{"formula": "HfZr4Co5", "sg": "P4/mmm", "xc": "GGA-PBEsol", "lattice constant a [Å]": 3.143, "lattice constant c [Å]": 15.63}
{"formula": "Pt9CuZn2", "sg": "P4/mmm", "case": "neutral Cu-on-Pt antisite (site 1 of 4), 48-atom cell", "xc": "rev-vdW-DF2", "density of states within about 0.4 eV of the Fermi level [states/eV per atom]": 0.780}